When the reaction SiH3* → SiH2* + H* (decomposition of an adsorbed fragment; the group's H moves to a surface Ga atom that is two bonds from its site, and its Si atom bonds to a surface As atom that is three or more bonds from its site) at two bonded surface atoms (Ga-SiH3 and As-H) on otherwise clean GaAs(110) (1.35 nm² cell) is calculated with r2SCAN+rVV10, the d(H–Ga) at the TS (bond formed) is 1.76 Å, the d(Si–As) at the TS (bond formed) is 2.82 Å, the transition-state interatomic distance of the Si–H bond broken in the reaction is 1.88 Å and the lower bound on the imaginary vibrational wavenumber of the transition state is 387 cm⁻¹.